Computed values

According to PBEsol on rescaled r2SCAN geometries, the substitutional-interstitial Si-H pair (Si on the Mo site) in Mo (No. 229) (separated by 3.62 Å, 1 host atom adjacent to both, 4 Mo around H, 108-site supercell) (remark: not checked against measurements) has an E_b (positive if bound) of 0.024 eV.